Computed values

At the LAK on r2SCAN geometries level, an In atom (bonded to 6 O at 2.12 to 2.32 Å) in amorphous indium gallium zinc oxide with an atomic ratio of In:Ga:Zn = 3:1:1 (sample 5, generated by quenching, no defect introduced) (remark: such values missed their lab check, which had only other elements; a learned potential made the glass) shows a quadrupole coupling C_Q of ¹¹⁵In of 128 MHz.

At the r2SCAN + Landauer transport level, the (11-26)[1-100] STGB in hcp Hf (remark: this method missed its lab check; a lower structure may exist) shows a specific resistance of 1.57 fΩ m², a mean electron reflection probability of 47.2 % and a Landauer conductance per area of 0.3006 ×10¹⁵ S/m².

At the r²SCAN level, one helium atom introduced into the amorphous Ta2N structure (mean value for the set of cells) (remark: not checked against measurements; a cell of the glass isn't fully settled; a most stable site has a host atom moved to another place, and a lower one may have been missed; a learned potential made the glass) shows a zero-point correction to the solution energy at the most stable site (from He gas) of 0.08 eV.

According to RPBE//r2SCAN+rVV10, the etch step COF2(g) → COF (on 1 Si) + F (on 1 Si) (COF2 breaking its C-F bond) on bare Si(111), with adatoms and rest atoms (2×2) (1.54 nm² cell) (remark: not checked against measurements; a barrierless path may exist; a higher saddle may lie on the way; other bonds change too; the path starts from an adduct; the saddle covers only a later part of the step) has an activation barrier (from the start of the path) of 0.71 eV and a transition-state energy (relative to the separated reactants) of 0.03 eV.

At the HSE06+D3(BJ) level, an O vacancy near the interface of amorphous SiO2 on one-layer MoS2 (a-SiO2 side, 5.1 Å from interface 1, site with 2 Si nearest neighbors) (remark: one site in one model; not converged with the cell's size; this method missed its lab check) shows an effective correlation energy U (charge +1) of -1.40 eV.

At the HSE06 on r2SCAN+rVV10 geometries level, wurtzite AlN with Ga on 4.17% of the cation sites and Gd on 4.17% of the cation sites (stress-free, one quasi-random Al44Ga2Gd2N48 cell) (remark: this method missed its lab check; 4f levels left out) shows a calculated band gap (counting any defect levels) of 5.2 eV.

At the HSE06 level, Sb on Si's site near the interface of SiO2 on Si3N4 (1.3 Å into the amorphous SiO2 from interface 2, at a site bonded to 1 N + 3 O) (remark: one site in one model) shows a net spin moment (charge state 0) of 1 μB, a length of the Sb atom's shortest bond, to O (charge state 0) of 1.918 Å, an intrinsic atomic orbital (IAO) charge of the Sb atom (charge state 0) of 1.83 e and a largest Hirshfeld spin of one atom, on Sb (charge state 0) of 0.45 μB.

At the PBE0-D3(BJ)/SMD//B3LYP-D4 level, HF2⁻/NH4⁺ attack on the Si–N bond of Si(OSiH3)3–NHSiH3 (SiON cluster model) in water (associative route in 1 M pre-associated etchant with 3 extra explicit solvent waters) (remark: this method missed its lab check; the change with temperature is unreliable; ωB97M-V's Si-N barriers are far below those from measured etch rates) shows a log10 of the Eyring rate per bond in s⁻¹ (80 °C, 1 mol/L of preassociated etchant) of 2.4.

At the r2SCAN on HSE06 geometries level, the Ga vacancy complexed with a N dopant on a P site in gallium phosphide (charge -2, spin 1/2, about C1 symmetry, nucleus: Ga with 4 P at 2.37 to 2.41 Å, 5.58 Å from the atom with the most spin) (remark: the isotropic part lacks core polarization; in a test radical the isotropic part was over 25% off the all-electron value) shows an isotropic ⁶⁹Ga hyperfine coupling a of 37.8 MHz and an axial ⁶⁹Ga hyperfine coupling b (A∥ = a + 2b) of 8.41 MHz.

According to HSE06, a Ni dopant on a Ti site in tetragonal strontium titanate (charge -1, spin 1/2, about C1 symmetry, nucleus: O with 1 Ti at 1.84 Å, 1 Ni at 2.05 Å and 4 Sr at 2.66 to 2.76 Å, 2.05 Å from the atom with the most spin, mean of 2 alike) (remark: some of the distortion may be the host's own) has a principal ¹⁷O hyperfine value (smallest in size) of -53.1 MHz, a principal ¹⁷O hyperfine value (middle in size) of -53.2 MHz, a principal ¹⁷O hyperfine value (largest in size) of -87.6 MHz and a core-polarization part of the isotropic ¹⁷O hyperfine coupling of 8.75 MHz.

According to r²SCAN, interstitial H in amorphous In-Sn-Zn oxide (In:Sn:Zn = 1:1:1) (charge -1, with H bonded to Sn at 1.78 Å, In at 2.18 Å, and 2.33 Å from the nearest O) (remark: a learned potential made the glass; this method's wavenumbers just missed their lab check) has a highest harmonic wavenumber of H of 1734 cm-1 and a Bader charge of H of -0.46 e.

According to DD-PBE0 on HSE06 geometries, a Ga dopant on an Al site complexed with a Ca dopant on an Al site in sapphire (alumina) (charge 0, spin 1/2, about C1 symmetry, nucleus: Al with 6 O at 1.84 to 1.95 Å, 1.95 Å from the atom with the most spin) (remark: the isotropic part lacks core polarization) has an isotropic ²⁷Al hyperfine coupling a of -11.9 MHz and an axial ²⁷Al hyperfine coupling b (A∥ = a + 2b) of 2.27 MHz.